At the rev-vdW-DF2 level, a 5-layer stack of MoS2 in AbA CaC AbA BcB CbC stacking (sites lettered from the bottom, anions in capitals) (remark: not checked against measurements) shows an in-plane lattice constant held at the single-layer value of 3.163 angstrom, an interlayer binding energy per unit area per interface of 22.69 meV Å⁻², an electrostatic potential offset between vacuum plateaus (top minus bottom) of -63.3 mV and a vertical 2D polarization (up is positive) of -0.560 pC/m.

According to rev-vdW-DF2, a 5-layer stack of WS2 in AbA BcB AbA BaB CbC stacking (sites lettered from the bottom, anions in capitals) (remark: not checked against measurements) has an in-plane lattice constant held at the single-layer value of 3.170 angstrom, an interlayer binding energy per unit area per interface of 22.63 meV Å⁻², an electrostatic potential offset between vacuum plateaus (top minus bottom) of 61.2 mV and a vertical 2D polarization (up is positive) of 0.542 pC/m.

At the rev-vdW-DF2 level, a 3-layer stack of InSe in AbbA BccB CbbC stacking (sites lettered from the bottom, anions in capitals) (remark: not checked against measurements) shows an in-plane lattice constant held at the single-layer value of 4.035 angstrom, an interlayer binding energy per unit area per interface of 15.69 meV Å⁻², an electrostatic potential offset between vacuum plateaus (top minus bottom) of -8.7 mV and a vertical 2D polarization (up is positive) of -0.077 pC/m.

According to r²SCAN+rVV10, a 3-layer stack of BN in Ab Ca Ac stacking (sites lettered from the bottom, anions in capitals) has an in-plane lattice constant held at the single-layer value of 2.498 angstrom.

According to r²SCAN+rVV10, a parallel bilayer of WSe2 sliding from AbA BcB to AbA CaC stacking (under a vertical pressure of 8 GPa, sites lettered from the bottom, anions in capitals) (remark: not checked against measurements) has an in-plane lattice constant held at the single-layer value of 3.303 angstrom, a change in the electrostatic potential jump, upper minus lower vacuum of 257.1 mV, a switchable 2D polarization (half the absolute change in out-of-plane dipole moment per unit area) of 1.138 pC/m, an energy barrier to lateral sliding of the layers of 59.80 meV per unit cell, an area-normalized sliding barrier of 6.328 meV Å⁻² and a peak interlayer shear stress τ_max of 1658 MPa.

At the DFT (LDA) level, a 3-layer stack of α-In2Se3 (fourfold side down) in AbBcA BaAcB AbBcA stacking (sites lettered from the bottom, anions in capitals) (remark: not checked against measurements) shows an in-plane lattice constant held at the single-layer value of 3.982 angstrom.